DFT results

monoclinic Sc2Te3 (No. 15)
functional: DFT (r2SCAN)
maximum zone-centre phonon frequency ω_max of the modelled cell: 258.6 cm⁻¹

MgHgIrCu3 (R3m)
functional: PET-MAD-S 1.6 (machine-learned potential)
maximum zone-centre phonon frequency ω_max of the modelled cell: 320.8 cm⁻¹
ΔE_mix vs. R-3m Mg2IrCu3 and R-3m Hg2IrCu3: -39.95 meV/atom

orthorhombic Ga2AlP2Sb (No. 44)
functional: PET-OMat-S (machine-learned potential)
maximum zone-centre phonon frequency ω_max of the modelled cell: 395.1 cm⁻¹

tetragonal W2ZnCaO8 (No. 82)
functional: DFT (PBEsol)
maximum zone-centre phonon frequency ω_max of the modelled cell: 894.9 cm⁻¹